a-InGaZnO (In:Ga:Zn = 1:1:2), O atom (bonded to 1 In and 3 Zn; 3.46 Å from the defect) at an O vacancy holding two H (charge +2; as one H on metal and a hydroxyl; the missing O was bonded to 2 In and 2 Zn; nearest metals Zn at 1.8 Å, In at 2.1 Å, In at 2.4 Å, Zn at 3.0 Å and Ga at 3.4 Å); r2SCAN (remark: such values missed their lab check; a learned potential made the glass); ¹⁷O quadrupolar coupling constant C_Q 2.34 MHz; ηQ 0.79
amorphous indium zinc oxide with an atomic In:Zn ratio of 1:2, O atom (bonded to 2 In and 1 Zn; to 2 In and 2 Zn without the defect; 2.85 Å from the defect) at an O vacancy (charge +2; the missing O was bonded to 4 In; nearest metals In at 2.4 Å, In at 2.4 Å, In at 2.5 Å, In at 2.7 Å and Zn at 3.0 Å); r2SCAN (remark: such values missed their lab check; a learned potential made the glass; the structure isn't a minimum in HSE06; the sign means little, as η is near 1); ¹⁷O quadrupolar coupling constant C_Q -4.80 MHz; ηQ 0.99
amorphous InGaZnO4 with a low mass density of 5.53 g cm⁻³, O atom (bonded to 1 In, 1 Ga and 1 Zn; 3.79 Å from the defect) at an O vacancy (charge 0; the missing O was bonded to 1 In, 1 Ga and 1 Zn; nearest metals Zn at 2.2 Å, In at 2.2 Å, Ga at 2.6 Å, Zn at 3.2 Å and Zn at 3.3 Å); LAK on r²SCAN geometries (remark: such values missed their lab check; a learned potential made the glass; it may ionize in a larger cell; the sign means little, as η is near 1); ¹⁷O quadrupolar coupling constant C_Q -4.39 MHz
amorphous Ga2O3, O atom (bonded to 3 Ga; 2.90 Å from the defect) at an O vacancy (charge 0; the missing O was bonded to 3 Ga; nearest metals Ga at 1.6 Å, Ga at 1.6 Å, Ga at 1.9 Å, Ga at 3.4 Å and Ga at 3.5 Å); LAK on r²SCAN geometries (remark: such values missed their lab check; a learned potential made the glass); ¹⁷O quadrupolar coupling constant C_Q 5.88 MHz
a-InGaZnO (In:Ga:Zn = 2:1:2), O atom (bonded to 1 In, 1 Ga and 2 Zn at 1.93 to 2.11 Å), defect-free, quenched sample 3; r2SCAN (remark: such values missed their lab check; a learned potential made the glass); ¹⁷O quadrupolar coupling constant C_Q 2.18 MHz; ηQ 0.36
amorphous gallium zinc oxide with an atomic Ga:Zn ratio of 5:1, O atom (bonded to 3 Ga at 1.84 to 2.02 Å), defect-free, quenched sample 2; r2SCAN (remark: such values missed their lab check; a learned potential made the glass); ¹⁷O quadrupolar coupling constant C_Q 5.67 MHz; ηQ 0.14
a-InGaZnO (In:Ga:Zn = 1:4:1), O atom (bonded to 1 In and 2 Ga; 2.69 Å from the defect) at an O vacancy holding one H (charge -1; as H on metal; the missing O was bonded to 1 In and 2 Ga; nearest metals Ga at 1.5 Å, In at 1.6 Å, Ga at 2.3 Å, Ga at 3.3 Å and Zn at 3.6 Å); r2SCAN (remark: such values missed their lab check; a learned potential made the glass; metals trap two of the electrons, and in HSE06 such forms are almost never as stable as charge +1); ¹⁷O quadrupolar coupling constant C_Q 4.41 MHz; ηQ 0.57
a-InGaZnO (In:Ga:Zn = 3:1:2), O atom (bonded to 3 In; 3.13 Å from the defect) at an O vacancy holding two H (charge 0; as two H on metals; the missing O was bonded to 2 In, 1 Ga and 1 Zn; nearest metals In at 2.1 Å, In at 2.1 Å, Ga at 2.3 Å, Zn at 2.8 Å and Ga at 3.3 Å); r2SCAN (remark: such values missed their lab check; a learned potential made the glass; includes a lasting rearrangement of the glass); ¹⁷O quadrupolar coupling constant C_Q 3.98 MHz; ηQ 0.56
amorphous In-Ga-Zn oxide (In:Ga:Zn = 3:1:1), O atom (bonded to 3 In and 1 Zn at 2.10 to 2.40 Å), defect-free, quenched sample 4; LAK on r²SCAN geometries (remark: such values missed their lab check; a learned potential made the glass); ¹⁷O quadrupolar coupling constant C_Q 3.29 MHz
a-InGaZnO (In:Ga:Zn = 2:1:3), O atom (bonded to 2 In and 2 Zn; 3.11 Å from the defect) at interstitial H (charge -1; as a hydroxyl; nearest metals In at 2.5 Å, Zn at 2.7 Å, In at 2.8 Å, In at 2.8 Å and In at 3.1 Å); r2SCAN (remark: such values missed their lab check; a learned potential made the glass; it may ionize in a larger cell; metals trap two of the electrons, and in HSE06 such forms are almost never as stable as charge +1; includes a lasting rearrangement of the glass); ¹⁷O quadrupolar coupling constant C_Q -3.40 MHz; ηQ 0.60
amorphous indium gallium oxide with an atomic In:Ga ratio of 3:1, O atom (bonded to 1 In and 2 Ga; 3.94 Å from the defect) at interstitial H (charge +1; as a hydroxyl; nearest metals In at 2.7 Å, In at 2.8 Å, In at 2.8 Å, In at 3.0 Å and In at 3.0 Å); r2SCAN (remark: such values missed their lab check; a learned potential made the glass; includes a lasting rearrangement of the glass); ¹⁷O quadrupolar coupling constant C_Q 6.00 MHz; ηQ 0.39
amorphous In-Ga-Zn oxide (In:Ga:Zn = 1:3:2), O atom (bonded to 1 In and 2 Ga; 3.20 Å from the defect) at an O vacancy holding one H (charge +1; as H on metal; the missing O was bonded to 2 In and 1 Ga; nearest metals Ga at 1.8 Å, In at 2.1 Å, In at 2.2 Å, Ga at 3.1 Å and Ga at 3.2 Å); r2SCAN (remark: such values missed their lab check; a learned potential made the glass); ¹⁷O quadrupolar coupling constant C_Q 5.45 MHz; ηQ 0.07